DFT results

According to LAK on r2SCAN geometries, a Ga atom (neighbours O at 1.85, 1.85, 1.92, 1.93 and 2.14 Å; nearest metal Ga at 2.93 Å; 4.98 Å from the defect) at an O vacancy holding one H (charge 0; as H on metal; the missing O was bonded to 3 Ga; nearest metals Ga at 1.7 Å, Ga at 1.8 Å, Ga at 1.9 Å, Ga at 3.3 Å and Ga at 3.3 Å) in Ga2O3 with an amorphous structure (remark: not checked against measurements; a learned potential made the glass; the isotropic part lacks core polarization; this form is never the stable one in HSE06) has an isotropic hyperfine coupling a_iso of gallium-69 of 60.2 MHz, a smallest-magnitude principal component of the ⁶⁹Ga HFC tensor of 58.3 MHz, an intermediate-magnitude principal value of the ⁶⁹Ga hyperfine tensor of 58.5 MHz and a principal value of A(⁶⁹Ga) with the largest magnitude of 63.9 MHz. At the LAK on r2SCAN geometries level, a Ga atom (neighbours O at 1.79, 1.84, 1.87 and 1.87 Å; nearest metal Zn at 3.02 Å; 4.48 Å from the defect) at an O vacancy (charge +1; the missing O was bonded to 3 Ga; nearest metals Ga at 1.6 Å, Ga at 2.3 Å, Ga at 2.5 Å, Ga at 2.9 Å and Ga at 3.3 Å) in amorphous Ga-Zn-O with Ga:Zn = 5:1 (remark: not checked against measurements; a learned potential made the glass; it may ionize in a larger cell; the isotropic part lacks core polarization; this form is never the stable one in HSE06) shows an isotropic hyperfine coupling a_iso of gallium-69 of 90.0 MHz, a smallest-magnitude principal component of the ⁶⁹Ga HFC tensor of 87.0 MHz, an intermediate-magnitude principal value of the ⁶⁹Ga hyperfine tensor of 88.0 MHz and a principal value of A(⁶⁹Ga) with the largest magnitude of 96.0 MHz. According to LAK on r2SCAN geometries, a Ga atom (neighbours O at 1.83, 1.88, 1.88 and 1.88 Å; nearest metal In at 3.18 Å; 2.4 Å from the defect) at interstitial H (charge 0; as H on metal; nearest metals Zn at 1.8 Å, Ga at 2.1 Å, Ga at 2.4 Å, Ga at 2.6 Å and Ga at 3.3 Å) in a-InGaZnO4 (cooling rate 3 K/ps) (remark: a learned potential made the glass; the structure isn't a minimum in HSE06; the isotropic part lacks core polarization; this form is never the stable one in HSE06) has an isotropic hyperfine coupling a_iso of gallium-69 of -40.7 MHz, a smallest-magnitude principal component of the ⁶⁹Ga HFC tensor of -39.0 MHz, an intermediate-magnitude principal value of the ⁶⁹Ga hyperfine tensor of -40.7 MHz and a principal value of A(⁶⁹Ga) with the largest magnitude of -42.2 MHz.